Simulation summary

[r2SCAN with HSE06 band edges] strontium thiocyanate (space group C2/c), point defect O_N: photoluminescence linewidth at 300 K for recombination of a conduction-band electron with the defect in charge state +1 = 0.77 eV
[r2SCAN with HSE06 band edges] strontium magnesium sulfide (SrMg2S3) (space group P-3m1), point defect Ho_Sr (remark: further charges may be stable): emission FWHM at 300 K for hole capture in charge state 0 = 0.34 eV
[r2SCAN with HSE06 band edges] B2AsP (space group P-4m2), point defect V_B (remark: further charges may be stable): photoluminescence linewidth at 300 K for recombination of a conduction-band electron with the defect in charge state 0 = 0.19 eV
[r2SCAN with HSE06 band edges] Y3Al5O12 garnet, point defect Cr_Al, on the 16a site, fractional coordinates 0, 0, 0: photoluminescence linewidth at 300 K for recombination of a conduction-band electron with the defect in charge state +1 = 0.71 eV
[r2SCAN+rVV10 with HSE06 band edges] MgCd2ZnSe4 (space group I-4), Cd vacancy, site 2c at 0 0.5 0.25: photoluminescence linewidth at 300 K for recombination of a conduction-band electron with the defect in charge state -1 = 0.38 eV
[r2SCAN with HSE06 band edges] strontium niobium oxide (SrNb4O11) (space group P6322), point defect V_O, site multiplicity 12, Wyckoff letter i, coordinates 0.06, 0.44, 0.65 (remark: further charges may be stable): emission FWHM at 300 K for hole capture in charge state +1 = 0.58 eV
[r2SCAN with HSE06 band edges] YSeO3F (space group P21/m), point defect N_O, Wyck. 2e, frac. coords [0.08, 0.25, 0.48]: photoluminescence linewidth at 300 K for recombination of a conduction-band electron with the defect in charge state 0 = 0.62 eV
[HSE] α-trisilicon tetranitride, point defect B_N, on the 2a site, fractional coordinates 0, 0, 0.29: emission FWHM at 300 K for hole capture in charge state -1 = 0.77 eV